DFT results

We ran GFN1-xTB (tight binding) on SnGe3Si8 (space group P3m1) (-2% uniaxial deformation along [0001]) (remark: doubtful: the gap is so narrow that the bands may be crossed or inverted) and found that its calculated band gap is 0.11 eV.
When NiPtCoFe (space group Pmmm) is calculated with revPBE, the calculated band gap is 0.00 eV.
When Al7Ni3 (space group Im-3m) is calculated with MACE-MPA-0 (machine-learned potential), the lowest optical phonon at the zone centre (negative if imaginary) is 57.58 cm⁻¹.
When PtIn2 (space group Fm-3m) is calculated with DFT (PBE), the density of states within about 0.2 eV of the Fermi level is 0.375 states/eV per atom and the mean Fermi velocity is 11.45 10⁵ m/s.
When ZrSc2PbO6 (space group R32) is calculated with DFT (r2SCAN), the volume is 12.9 Å³ per atom.
We ran DFT (PBEsol) on Li8HfO6 (space group R-3) (-1% biaxial strain in the (0001) plane) (remark: doubtful) and found that its electron effective mass is 1.53 electron masses.
When In3AlN4 (space group R-3m) is calculated with DFT (r2SCAN), the shear modulus (Hill average) is 114.8 GPa, the Young's modulus (Hill average) is 289.9 GPa, the elastic constant C11 is 365.4 GPa, the elastic constant C12 is 142.5 GPa and the elastic constant C13 is 96.54 GPa.
When LuMn4Al8 (space group I4/mmm) (at 8 GPa) is calculated with optB86b-vdW, the density of states within about 0.4 eV of the Fermi level is 0.604 states/eV per atom.
When Bi2AuMg4Sb3 (space group Pm) (+1.2% uniaxial deformation along [100]) is calculated with DFT (PBE), the lattice constant a is 7.527 Å, the lattice constant b is 4.759 Å, the lattice constant c is 8.710 Å, the density is 5.750 g/cm³, the mean distance to the nearest neighbour is 2.830 Å and the shortest distance from Au to its first shell of neighbours is 2.656 Å.
We ran DFT-LDA on TaZrSi4 (space group F222) and found that its volume is 14.9 Å³ per atom.
When alpha-quartz SiO2 (space group P3_221) is calculated with MACE-MPA-0 (machine-learned potential), the formation energy is -2.97 eV per atom. As measured, it has a formation enthalpy of -910.7 kJ/mol, or -3.1463 eV/atom (c II, 298.15 K, crystalline form stable below 848 K).
When CuAu-ordered InGaP2 (+2.4% (001) biaxial strain) is calculated with DFT-LDA, the energy relative to the unstrained cell is 8.624 meV/atom and the mean in-plane stress, positive in tension is 2.548 GPa.
When Hf2MgO5 (space group Cmcm) is calculated with TPSS (remark: doubtful), the hole mass (harmonic mean over directions) is 1.043 m_e.
When a freestanding sheet of BN (both in-plane lattice constants changed by +3%) is calculated with DFT (PBEsol), the energy relative to the unstrained cell is 49.23 meV/atom and the mean in-plane stress, positive in tension is 9.408 N/m.
We ran PBE+D3(BJ) on AlB5N4P2 (space group P3m1) and found that its density is 2.910 g/cm³, its mean distance to the nearest neighbour is 1.685 Å, its lattice constant a is 2.640 Å, its lattice constant c is 18.81 Å and its mean distance from the Al site to its 3 nearest neighbours is 1.855 Å.
When Sb2Se2Te (space group R3m) is calculated with PET-MAD-S 1.6+D3(BJ) (machine-learned potential), the lowest optical phonon at the zone centre (negative if imaginary) is 47.77 cm⁻¹.
We ran DFT (PBE) on VZrHfN3 (space group P3m1) (+2.25% [11-20]/[0001] shear strain) (remark: doubtful) and found that its density of states within about 0.2 eV of the Fermi level is 0.518 states/eV per atom, its energy relative to the unstrained cell is 3.152 meV/atom and its shear stress is 4.112 GPa.
We ran DFT (PBEsol) on Sn2CSe6 (space group C222) (at 6 GPa) and found that its lattice constant a is 5.588 Å, its lattice constant b is 12.65 Å, its lattice constant c is 7.089 Å, its density is 4.792 g/cm³, its mean distance to the nearest neighbour is 2.198 Å and its shortest distance from Se to its first shell of neighbours is 1.940 Å.
We ran DFT (PBE) on θ-TaN (space group P-6m2) and found that its density of states within about 0.2 eV of the Fermi level is 0.035 states/eV per atom.
When A15 GaV3 (space group Pm-3n) (+1% (001) biaxial strain) is calculated with DFT (PBE), the density is 6.694 g/cm³, the mean distance to the nearest neighbour is 2.436 Å, the shortest distance from Ga to its first shell of neighbours is 2.667 Å, the longest distance from Ga to its first shell of neighbours is 2.690 Å and the strain normal to the (001) plane is -1.320 %. In experiments on unstrained GaV3 (Pm-3n), the density is 6.64 g/cm³ (x-ray lattice parameters).
When GeSi2N4 (space group Cc) (-0.5% uniaxial deformation along [010]) is calculated with SevenNet-0+D3(BJ) (machine-learned potential), the energy relative to the unstrained cell is 0.251 meV/atom and the uniaxial stress, positive in tension is -1.607 GPa.
When SnZnPb4Te6 (space group P-3m1) is calculated with MACE-MPA-0 (machine-learned potential), the lowest optical phonon at the zone centre (negative if imaginary) is -29.79 cm⁻¹.
We ran SCAN on Sn3Sr2BaO6 (space group C2) (-1.2% (001) biaxial strain) and found that its calculated smallest direct gap is 0.392 eV.
When CoNa2RbO3 (space group Pmmn) is calculated with DFT (r2SCAN), the magnetic moment is 0.00 μB per atom.